Task: estimate the r2SCAN+rVV10 result for Er2TiS5 in Pnma (remark: 4f moments left out).
Answer: net spin moment 0.00 μ_B/atom

Task: estimate the r2SCAN+rVV10 result for CuAlSn2P4 in Pc.
Answer: net spin moment 0.00 μ_B/atom